Simulation summary

Within r2SCAN, Cl substituting for Ir at the Σ3 (112)[1-10] symmetric tilt grain boundary in CsCl-type IrAl (one solute atom per 0.88 nm²) (remark: not checked against measurements) is found to have an energy of the solute at its most stable segregation site minus that on a substitutional site in bulk IrAl of -1.52 eV.